Calculated properties

GGA-PBEsol run on α-cristobalite SiO2(101) with 4.9 single silanols per nm², band of the rock of CH3 bonded to C (mixed with the C-C stretch of CH3 bonded to C; the 3rd highest in wavenumber of 5 such; 6 modes per cell) at the reacting site after the step O-H* + Hf(OiPr)4 → O-Hf(OiPr)3* + iPrOH, 1.6 nm² cell (remark: not checked against measurements; another conformer than in r2SCAN+rVV10; the product may have lower forms; rough, from few k-points) finished: I_IR per cell (in-plane, x + y) = 25 km/mol